Computed values

Y3Pt3InSb2 [Imm2] by DFT-r2SCAN -> calculated band gap 0.00 eV